Computed values

DFT-r2SCAN predicts that YCu3Al4O12 (P-1) has a cell volume per atom of 9.1 Å³ per atom.

r²SCAN+rVV10 gives Cs2Ag2HfTe4 (C222) a cell volume per atom of 36.1 Å³ per atom.

DFT-r2SCAN predicts that Cs(BF4)F2 (I-4m2) has a cell volume per atom of 18.1 Å³ per atom.

r²SCAN+rVV10 gives BiIr2SbS2 (P2_1) a cell volume per atom of 19.0 Å³ per atom.